Computed values

Formula  Space group  Functional  Result
Cu2AlCrO4  R-3m, rhombohedral  r²SCAN+U  density 5.41 g/cm³; energy above competing phases 9 meV/atom
Ru2Al3  P-3m1, trigonal  DFT-r2SCAN  bulk modulus 161 GPa